First-principles data

r2SCAN meta-GGA gives CaZrSb in P4/nmm (partner: MgO(001), face: (0 0 1)) a work of adhesion to MgO(001) by r2SCAN of 0.32 J/m².
r²SCAN+rVV10 predicts that the W (110)–LiCl (001) (rock salt type) interface has a spacing of 2.88 Å.